Calculations on the reaction Hf(NMe2)4 → C8H23HfN4* + H* (by C-H scission; Hf(NMe2)4 = tetrakis(dimethylamido)hafnium) at a full inhibitor layer of ethanethiol (bound by EtSH → C2H5S* + ½ H2; 6.3 per nm²) on clean Ru(0001) (1.57 nm² cell) with rev-vdW-DF2//r2SCAN+rVV10 (remark: not checked against measurements) yield a transition-state energy (relative to the separated reactants) of 2.36 eV, an activation barrier (from the adsorbed state) of 2.85 eV and a shift of the transition-state energy by the inhibitor (inhibited less uninhibited surface, each at its best site) of 5.20 eV.

With optB88-vdW//r2SCAN+rVV10, we obtain for the reaction Ta(NMe2)5 → Ta(NMe2)4* + NMe2* (Ta(NMe2)5 = pentakis(dimethylamido)tantalum) at a full inhibitor layer of (dimethylamino)trimethylsilane (bound by SiMe3(NMe2) → SiC5H14N* + ½ H2; 2.0 per nm²), less one molecule per cell, on clean W(110) (1.48 nm² cell) (remark: not checked against measurements; the top may be a constrained point on the way into the layer) a transition-state energy (relative to the separated reactants) of -0.42 eV and a shift of the transition-state energy by the inhibitor (inhibited less uninhibited surface, each at its best site) of 1.53 eV.

Calculations on the reaction Si-CH3 + HCl → Si-Cl + CH4 of one molecule with one Si-CH3 bond in porous organosilicate glass (SiCOH) with two methyl groups to three Si (modelled as Si27C18O45H54) (at one 1.83 Å bond picked as typical, with the attacked Si bonded to 3 O and 1 C, and the leaving C to 3 H and 1 Si at angles of 110°, 110° and 112° to the bond) with rev-vdW-DF2 on r2SCAN+rVV10 geometries (remark: barely checked against measurements; the glass is a bond-switching model; probably about 0.2 eV too low, to judge by coupled cluster on molecules) yield a transition-state energy (relative to the free gas and the empty glass) of 1.65 eV and an activation barrier (from the molecule's lowest state beside the bond) of 2.00 eV.

Calculations on the reaction O-H* + Mo(PhEt)2 → O-Mo(PhEt)(PhEt·H)* (Mo(PhEt)2 = bis(ethylbenzene)molybdenum) at a full inhibitor layer of ethanol (bound by EtOH + OH* → C2H5O* + H2O; 5.4 per nm²), less one molecule per cell, on amorphous Al2O3 with 7.2 OH per 100 Å² of surface (1.11 nm² cell) with optB88-vdW//r2SCAN+rVV10 (remark: not checked against measurements; a spectator ligand has slipped on or left its metal; an unconfirmed saddle; one patch of a glass that a learned potential made; the slab has a lower form) yield a transition-state energy (relative to the separated reactants) of 1.29 eV and a shift of the transition-state energy by the inhibitor (inhibited less uninhibited surface, each at its best site) of 1.26 eV.

With r2SCAN+rVV10, we obtain for the reaction MoF6 → MoF5* + F* at a full inhibitor layer of ethanol (bound by EtOH + OH* → C2H5O* + H2O; 3.4 per nm²) on amorphous SiO2 with 4.1 OH per nm² (1.45 nm² cell) (remark: not checked against measurements; one patch of a glass that a learned potential made; the slab has a lower form) a transition-state energy (relative to the separated reactants) of 0.26 eV, an activation barrier (from the adsorbed state) of 0.68 eV and a reaction energy (from the separated reactants to the adsorbed products) of -0.09 eV.

With r2SCAN on r2SCAN+rVV10 geometries, we obtain for the reaction B-N + H2 → B-H + H-N of one molecule with one B-N bond in amorphous SiBCN containing 8 atomic percent hydrogen (modeled as Si28B24N54C8H10) (mean over 3 typical bonds) (remark: barely checked against measurements; the glass is a bond-switching model; this glass's gap and easiest reactions may be those of defects; probably about 0.2 eV too low, to judge by coupled cluster on molecules; at some sites the attacked bond doesn't fully break) a transition-state energy (relative to the free gas and the empty glass) of 1.94 eV and an activation barrier (from the molecule's lowest state beside the bond) of 1.99 eV.

Calculations on the reaction Hf(NMe2)4 → C8H23HfN4* + H* (by C-H scission; Hf(NMe2)4 = tetrakis(dimethylamido)hafnium) at a full inhibitor layer of thiophene (bound by thiophene → C4H3S* + ½ H2; 4.7 per nm²) on clean Cu(111) (1.48 nm² cell) with rev-vdW-DF2//r2SCAN+rVV10 (remark: not checked against measurements; an unconfirmed saddle; the inhibitors move aside, over an unknown barrier) yield a transition-state energy (relative to the separated reactants) of 1.49 eV and an activation barrier (from the adsorbed state) of 1.96 eV.

With r2SCAN+rVV10, we obtain for the reaction [C4H9S]* + Mo(cht)(CO)3 → [C4H9S]Mo(cht)(CO)2* + CO (Mo(cht)(CO)3 = tricarbonyl(cycloheptatriene)molybdenum) at a full inhibitor layer of butanethiol (bound by BuSH → C4H9S* + ½ H2; 5.6 per nm²), less one molecule per cell, on bare TiN(100) (1.78 nm² cell) (remark: not checked against measurements; a higher saddle may lie on the way; from a constrained structure, not a true saddle; the reference layer relaxed to a lower form; the true top may be higher) a transition-state energy (relative to the separated reactants) of 2.37 eV and an activation barrier (from the adsorbed state) of 2.94 eV.

Calculations on the reaction Hf-N + NH3 → Hf-NH2 + H-N of one molecule with one Hf-N bond in Hf2Si2O5N2 in the amorphous state (at one 2.38 Å bond picked as typical, with the attacked Hf bonded to 4 O and 2 N, and the leaving N to 2 Si and 2 Hf at angles of 94°, 96° and 141° to the bond) with rev-vdW-DF2 on r2SCAN+rVV10 geometries (remark: barely checked against measurements; a learned potential made the glass; other bonds change too; probably about 0.2 eV too low, to judge by coupled cluster on molecules; the search is unsure in glasses with a metal; the highest of 2 saddles) yield a transition-state energy (relative to the free gas and the empty glass) of 2.19 eV and an activation barrier (from the molecule's lowest state beside the bond) of 2.03 eV.

Calculations on the reaction RuO4 → RuO4(H)* (in which the surface's Si-H bond parts, with what it took from the surface in brackets) on (0001)-oriented β-Si3N4 surface exposing 6.0 Si-H sites/nm² and 6.0 NH sites/nm² (1.50 nm² cell) with optB88-vdW//r2SCAN+rVV10 (remark: r2SCAN+rVV10 missed its lab check on barriers; the path was followed in a higher electronic state) yield a transition-state energy (relative to the separated reactants) of -0.14 eV.

Calculations on the reaction Ti-O + H2 → Ti-H + H-O of one molecule with one Ti-O bond in amorphous TiO2 (at one 1.82 Å bond picked for a low product, with the attacked Ti bonded to 5 O, and the leaving O to 2 Ti at an angle of 146° to the bond) with rev-vdW-DF2 on r2SCAN+rVV10 geometries (remark: barely checked against measurements; a learned potential made the glass; other bonds change too; probably about 0.2 eV too low, to judge by coupled cluster on molecules; the search is unsure in glasses with a metal; reducing the cations instead may be far more favourable; the attacked bond doesn't fully break) yield a transition-state energy (relative to the free gas and the empty glass) of 1.54 eV and an activation barrier (from the molecule's lowest state beside the bond) of 0.77 eV.

Calculations on the reaction Si-C + H2O → Si-OH + H-C of one molecule with one Si-C bond in silicon oxycarbide (amorphous, 9 at% C, 0 at% H, model formula Si42C10O64) (at one 1.87 Å bond picked as typical, with the attacked Si bonded to 2 O and 2 C, and the leaving C to 4 Si at angles of 101°, 105° and 127° to the bond) with r2SCAN+rVV10 (remark: barely checked against measurements; the glass is a bond-switching model; probably about 0.2 eV too low, to judge by coupled cluster on molecules) yield a transition-state energy (relative to the free gas and the empty glass) of 2.26 eV and an activation barrier (from the molecule's lowest state beside the bond) of 2.26 eV.

With PBE0-D3(BJ) on r2SCAN+rVV10 geometries, we obtain for the reaction B-O + NH3 → B-NH2 + H-O of one molecule with one B-O bond in borosilicate glass with four B to 15 Si (modelled as Si30B8O72) (at one 1.37 Å bond picked for a low transition state, with the attacked B bonded to 3 O, and the leaving O to 1 B and 1 Si at an angle of 124° to the bond) (remark: barely checked against measurements; the glass is a bond-switching model; probably about 0.2 eV too low, to judge by coupled cluster on molecules) a transition-state energy (relative to the free gas and the empty glass) of 0.32 eV and an activation barrier (from the molecule's lowest state beside the bond) of 1.39 eV.

With PBE0-D3(BJ) on r2SCAN+rVV10 geometries, we obtain for the reaction Si-O + H2 → Si-H + H-O of one molecule with one Si-O bond in Si2N2O in the amorphous state (at one 1.64 Å bond picked for a low transition state, with the attacked Si bonded to 1 O and 3 N, and the leaving O to 2 Si at an angle of 115° to the bond) (remark: barely checked against measurements; a learned potential made the glass; probably about 0.2 eV too low, to judge by coupled cluster on molecules; the attacked bond doesn't fully break) a transition-state energy (relative to the free gas and the empty glass) of 1.60 eV and an activation barrier (from the molecule's lowest state beside the bond) of 1.64 eV.

With optB88-vdW//r2SCAN+rVV10, we obtain for the reaction Ru(tmm)(CO)3 → Ru(tmm)(CO)2* + CO (Ru(tmm)(CO)3 = tricarbonyl(trimethylenemethane)ruthenium) at a full inhibitor layer of acetylacetone (enol) (bound by Hacac + OH* → C5H7O2* + H2O; 3.3 per nm²), less one molecule per cell, on amorphous HfO2 with 6.7 OH per 100 Å² of surface (1.19 nm² cell) (remark: not checked against measurements; from a constrained structure, not a true saddle; one patch of a glass that a learned potential made) a transition-state energy (relative to the separated reactants) of 1.58 eV, an activation barrier (from the adsorbed state) of 2.24 eV and a shift of the transition-state energy by the inhibitor (inhibited less uninhibited surface, each at its best site) of 1.00 eV.

With PBE0-D3(BJ) on r2SCAN+rVV10 geometries, we obtain for the reaction La-O + H2O → La-OH + H-O of one molecule with one La-O bond in LaAlO3 in the amorphous state (at one 2.48 Å bond picked as typical, with the attacked La bonded to 8 O, and the leaving O to 4 La at angles of 94°, 98° and 147° to the bond) (remark: barely checked against measurements; a learned potential made the glass; other bonds change too; probably about 0.2 eV too low, to judge by coupled cluster on molecules; the search is unsure in glasses with a metal; the attacked bond doesn't fully break) a transition-state energy (relative to the free gas and the empty glass) of 0.00 eV and an activation barrier (from the molecule's lowest state beside the bond) of 0.20 eV.

With rev-vdW-DF2//r2SCAN+rVV10, we obtain for the reaction RuO4 → RuO3* + O* on Mo(110), with half a layer of O in threefold hollows (2×1) (1.12 nm² cell) (remark: r2SCAN+rVV10 missed its lab check on barriers; a higher saddle may lie on the way; other bonds change too) a transition-state energy (relative to the separated reactants) of -5.95 eV.

Calculations on the reaction O-[C3H9Si]* + MoO2Cl2 → O-MoOCl2(O[C3H9Si])* at a full inhibitor layer of (dimethylamino)trimethylsilane (bound by SiMe3(NMe2) + H* → SiC3H9* + C2H7N; 3.4 per nm²), less one molecule per cell, on Si(100)-(2×1) surface with one OH and one H per dimer and all OH groups aligned on one side of the row (1.18 nm² cell) with rev-vdW-DF2//r2SCAN+rVV10 (remark: not checked against measurements) yield a transition-state energy (relative to the separated reactants) of 0.81 eV, an activation barrier (from the adsorbed state) of 1.46 eV and a reaction energy (from the separated reactants to the adsorbed products) of -0.54 eV.

Calculations on the reaction O-H* + WF6 → O-WF5* + HF (first ligand exchange) on hydroxylated wurtzite ZnO(0001), with 5.6 bridging OH per nm² (1.08 nm² cell) with RPBE//r2SCAN+rVV10 (remark: r2SCAN+rVV10 missed its lab check on barriers; a higher saddle may lie on the way; the polar slab has an unscreened field) yield a transition-state energy (relative to the separated reactants) of 0.31 eV and a reverse barrier (from the adsorbed products) of 1.13 eV.

With r2SCAN+rVV10, we obtain for the reaction HfCl4 → HfCl3* + Cl* at a full inhibitor layer of aniline (bound by aniline → C6H6N* + ½ H2; 2.0 per nm²), less one molecule per cell, on clean Co(0001) (1.47 nm² cell) (remark: not checked against measurements; an unconfirmed saddle) a transition-state energy (relative to the separated reactants) of -2.42 eV, an activation barrier (from the adsorbed state) of 0.11 eV and a shift of the transition-state energy by the inhibitor (inhibited less uninhibited surface, each at its best site) of -0.35 eV.

With optB88-vdW//r2SCAN+rVV10, we obtain for the reaction O-H* + Ru(PhEt)(Et-chd) → O-Ru(Et-chd)(PhEt·H)* (Ru(PhEt)(Et-chd) = (1-ethyl-1,4-cyclohexadiene)(ethylbenzene)ruthenium) on native oxide of tungsten, modeled as amorphous WO3 with 4.1 OH per nm² (1.46 nm² cell) (remark: r2SCAN+rVV10 missed its lab check on barriers; a lower path may exist; one patch of a glass that a learned potential made) a transition-state energy (relative to the separated reactants) of -0.65 eV and a largest barrier from a minimum on the path itself of 1.19 eV.

With r2SCAN+rVV10, we obtain for the reaction Sc-O + H2O → Sc-OH + H-O of one molecule with one Sc-O bond in amorphous Sc2O3 (lowest found in a search over such bonds) (remark: barely checked against measurements; a learned potential made the glass; probably about 0.2 eV too low, to judge by coupled cluster on molecules; the search is unsure in glasses with a metal; the molecule may have easier ways to react; the attacked bond doesn't fully break) a transition-state energy (relative to the free gas and the empty glass) of -0.17 eV.

With r2SCAN+rVV10, we obtain for the reaction Si-H + HCl → Si-Cl + H2 of one molecule with one Si-H bond in a-SiC:H (42 at.% H, Si40C44H60) (at one 1.48 Å bond picked as typical, with the attacked Si bonded to H at 1.48, C at 1.92, C at 1.93 and C at 2.03 Å, and the leaving H to 1 Si) (remark: barely checked against measurements; the glass is a bond-switching model; probably about 0.2 eV too low, to judge by coupled cluster on molecules) a transition-state energy (relative to the free gas and the empty glass) of 1.75 eV and an activation barrier (from the molecule's lowest state beside the bond) of 1.51 eV.

With rev-vdW-DF2 on r2SCAN+rVV10 geometries, we obtain for the reaction Si-N + H2 → Si-H + H-N of one molecule with one Si-N bond in silicon-rich a-SiN:H ([H] = 13 at.%, cell composition Si52N56H16) (at one 1.79 Å bond picked as typical, with the attacked Si bonded to 1 H, 2 N and 1 Si, and the leaving N to 3 Si at angles of 108° and 115° to the bond) (remark: barely checked against measurements; the glass is a bond-switching model; other bonds change too; probably about 0.2 eV too low, to judge by coupled cluster on molecules) a transition-state energy (relative to the free gas and the empty glass) of 2.47 eV and an activation barrier (from the molecule's lowest state beside the bond) of 1.85 eV.

Calculations on the reaction Ta-O + H2O → Ta-OH + H-O of one molecule with one Ta-O bond in Ta2O5 in the amorphous state (at one 1.85 Å bond picked for a low transition state, with the attacked Ta bonded to 5 O, and the leaving O to 2 Ta at an angle of 134° to the bond) with rev-vdW-DF2 on r2SCAN+rVV10 geometries (remark: barely checked against measurements; a learned potential made the glass; other bonds change too; probably about 0.2 eV too low, to judge by coupled cluster on molecules; the search is unsure in glasses with a metal; the attacked bond doesn't fully break; a higher saddle may lie on the way) yield a transition-state energy (relative to the free gas and the empty glass) of -0.22 eV and an activation barrier (from the molecule's lowest state beside the bond) of 0.67 eV.

With r2SCAN+rVV10, we obtain for the reaction [C4H9S]* + Hf(NMe2)4 → NMe2* + [C4H9S]Hf(NMe2)3 (Hf(NMe2)4 = tetrakis(dimethylamido)hafnium) at a full inhibitor layer of butanethiol (bound by BuSH → C4H9S* + ½ H2; 5.4 per nm²), less one molecule per cell, on clean Pt(111) (1.67 nm² cell) (remark: not checked against measurements; a surface atom is drawn up, over an unknown barrier; from a constrained structure, not a true saddle) a transition-state energy (relative to the separated reactants) of 2.26 eV and an activation barrier (from the adsorbed state) of 3.01 eV.

Calculations on the reaction O-H* + HfI4 → O-HfI3* + HI on amorphous MoO3, OH coverage 4.1 nm⁻² (native MoOx model) (1.46 nm² cell) with HSE06-D3(BJ)//r2SCAN+rVV10 (remark: r2SCAN+rVV10 missed its lab check on barriers; one patch of a glass that a learned potential made) yield a transition-state energy (relative to the separated reactants) of -0.94 eV.